formula & space group & functional & result \\
\hline
Ru₁₁Ta & R32, rhombohedral & PBEsol & theoretical E_gap 0.00 eV \\
RuZrPb₂O₆ & I4mm, tetragonal & TPSS & magnetic moment per atom 0.20 μB/atom \\